crystal  case  theory  remark  ΔE of dissociation at 0 K [eV]
gas-phase dissociation GeMe2(tBu)⁺ → GeMe(tBu)⁺ + CH3  -  ωB97M-V//ωB97X-D3(BJ)  not checked against measurements  3.40
gas-phase dissociation In(OiPr)⁻ → In + OiPr⁻  -  ωB97M-V//ωB97X-D3(BJ)  not checked against measurements  1.89
gas-phase dissociation BCl3(thf)⁺ → BCl3⁺ + THF  thf: tetrahydrofuran  ωB97M-V//ωB97X-D3(BJ)  not checked against measurements  2.57
anion dissociation (CCl₃I⁻ → CCl₃ + I⁻, gas phase)  -  ωB97M-V//ωB97X-D3(BJ)  not checked against measurements  0.36
gas-phase dissociation In(allyl)Me2⁻ (rearranged) → In(allyl)Me + CH3⁻  -  ωB97M-V//ωB97X-D3(BJ)  not checked against measurements  3.10
the gas-phase dissociation GaMe(NMe3)⁺ → Ga(NMe3)⁺ + CH3  -  ωB97M-V//ωB97X-D3(BJ)  not checked against measurements  0.94
CF₃NF₂⁺ → CF₃⁺ + NF₂ (gas phase)  parent molecule: pentafluoromethylamine  ωB97M-V//ωB97X-D3(BJ)  not checked against measurements  0.41
gas-phase dissociation WCp2H⁺ → WCpH⁺ + Cp  -  ωB97M-V//ωB97X-D3(BJ)  not checked against measurements  5.86
gas-phase dissociation HfF3(NMe2)⁺ → HfF2(NMe2) + F⁺  -  ωB97M-V//ωB97X-D3(BJ)  not checked against measurements; a structure keeps a stray imaginary mode  15.80
gas-phase dissociation OsCp2⁺ → OsCp⁺ + Cp  -  ωB97M-V//ωB97X-D3(BJ)  not checked against measurements  5.98
the gas-phase dissociation InCl2(OSiH3)⁺ → InCl(OSiH3)⁺ + Cl  -  ωB97M-V//ωB97X-D3(BJ)  not checked against measurements; the ion is at best metastable  1.56
gas-phase dissociation IrMe2⁺ → IrMe + CH3⁺  -  ωB97M-V//ωB97X-D3(BJ)  not checked against measurements  4.44
the gas-phase dissociation InFBr2⁺ → InFBr + Br⁺  -  ωB97M-V//ωB97X-D3(BJ)  not checked against measurements  4.18
dissociation of gas-phase IrH₂Cl₂⁺ into IrHCl₂⁺ and H  -  ωB97M-V//ωB97X-D3(BJ)  not checked against measurements  3.02
gas-phase dissociation Mo(CO)5(PMe3)⁻ → Mo(CO)4(PMe3)⁻ + CO  -  ωB97M-V//ωB97X-D3(BJ)  not checked against measurements; more diffuse functions might bind the anion more; the ion is at best metastable; a dipole-bound anion wouldn't show in this basis  0.27
cleavage of free PH₂(NCO)⁺ into PH(NCO) and H with the charge retained on the H fragment  -  ωB97M-V//ωB97X-D3(BJ)  not checked against measurements  7.38
the gas-phase dissociation IrHCl3⁻ → IrCl3⁻ + H  -  ωB97M-V//ωB97X-D3(BJ)  not checked against measurements; a ground state's spin is unsure  2.64
gas-phase reaction SiH₃O⁻ → SiH₃⁻ + O  parent molecule: siloxy radical  ωB97M-V//ωB97X-D3(BJ)  not checked against measurements  6.37
gas-phase dissociation TaF5(OH2)⁻ → TaF4(OH2)⁻ (as loosely held pieces) + F  -  ωB97M-V//ωB97X-D3(BJ)  not checked against measurements  5.23
the gas-phase dissociation Nb(NtBu)(NEt2)2⁺ (rearranged) → Nb(NtBu)(NEt2) + NEt2⁺ (rearranged)  -  ωB97M-V//ωB97X-D3(BJ)  not checked against measurements; a ground state's spin is unsure  3.46
anion dissociation ((COF)₂⁻ → CFCFO + O⁻, gas phase)  parent molecule: oxalyl fluoride  ωB97M-V//ωB97X-D3(BJ)  not checked against measurements; a ground state's spin is unsure  7.70
the gas-phase dissociation H2NO⁻ → HNO + H⁻  -  ωB97M-V//ωB97X-D3(BJ)  not checked against measurements  2.10
gas-phase dissociation Hf(OMe)4⁺ → Hf(OMe)3 + OCH3⁺ (rearranged)  -  ωB97M-V//ωB97X-D3(BJ)  not checked against measurements  3.13
gas-phase dissociation TaCl(NMe2)⁺ → TaCl⁺ + NMe2  -  ωB97M-V//ωB97X-D3(BJ)  not checked against measurements; a ground state's spin is unsure  5.07
dissociation of gas-phase SiF₂I⁺ into SiF₂⁺ and I  -  ωB97M-V//ωB97X-D3(BJ)  not checked against measurements  3.65
TeO(OH)₂⁺ → TeO(OH)⁺ + OH (gas phase)  -  ωB97M-V//ωB97X-D3(BJ)  not checked against measurements  1.96
gas-phase dissociation SiCl3(NHMe)⁻ → SiCl3⁻ + NHMe  -  ωB97M-V//ωB97X-D3(BJ)  not checked against measurements  1.73
the gas-phase dissociation SnMe3(NHtBu)⁻ → SnMe2(NHtBu)⁻ + CH3  -  ωB97M-V//ωB97X-D3(BJ)  not checked against measurements; the ion is at best metastable  0.60
dissociation of gas-phase SiFClI₂⁺ into SiFI₂⁺ and Cl  -  ωB97M-V//ωB97X-D3(BJ)  not checked against measurements  2.50
cleavage of free SnOI₂⁺ into SnI₂ and O with the charge retained on the O fragment  -  ωB97M-V//ωB97X-D3(BJ)  not checked against measurements  7.26
the gas-phase dissociation MoO2MeCl⁻ → MoO2Cl + CH3⁻  -  ωB97M-V//ωB97X-D3(BJ)  not checked against measurements  5.15
the gas-phase dissociation NbOBr⁻ → NbO + Br⁻  -  ωB97M-V//ωB97X-D3(BJ)  not checked against measurements  2.33